Calculated properties

- polar orthorhombic (Pca21) Hf0.5Zr0.5O2 with La on 9.38% of the cation sites and V on 9.38% of the cation sites, stress-free, one quasi-random Hf13Zr13La3V3O64 cell, single domain, axis 1 the long one and 3 along the polarization as counted from fluorite: r2SCAN+rVV10 (remark: the polar phase is strongly distorted; functionals disagree widely) clamped-ion piezoelectric constant e33 0.44 C/m², internal-strain part of the piezoelectric constant e33 -2.49 C/m²
- Mg,W-codoped polar orthorhombic Hf0.5Zr0.5O2 (Pca2₁) with 6.25% Mg and 6.25% W on the cation sites, unstressed, one Hf14Zr14Mg2W2O64 special quasi-random structure, single-domain, long axis labelled 1, positive 3 along the polarization relative to the fluorite parent phase: r2SCAN+rVV10 clamped-ion piezoelectric constant e33 0.62 C/m², internal-strain part of the piezoelectric constant e33 -2.22 C/m², clamped-ion elastic constant C33 441 GPa
- polar orthorhombic (Pca21) ZrO2 with Sr on 3.12% of the cation sites and Nb on 6.25% of the cation sites, stress-free, one quasi-random Zr29Nb2SrO64 cell, single domain, axis 1 the long one and 3 along the polarization as counted from fluorite: r2SCAN+rVV10 clamped-ion piezoelectric constant e33 0.66 C/m², internal-strain part of the piezoelectric constant e33 -2.37 C/m², clamped-ion elastic constant C33 417 GPa